corundum (Al₂O₃), substitutional hafnium impurity at the aluminum site (Hf_Al), charge +1, atom: O with 3 Al at 1.85 to 2.02 Å and 1 Hf at 1.97 Å, 2.0 Å from the defect / r2SCAN ΔSCF (remark: such values missed their lab check) / core-level O 1s binding-energy shift (relative to the perfect crystal) 0.68 eV / initial-state part of the O 1s shift (relative to the perfect crystal) 0.90 eV / final-state (screening) part of the O 1s shift (relative to the perfect crystal) -0.22 eV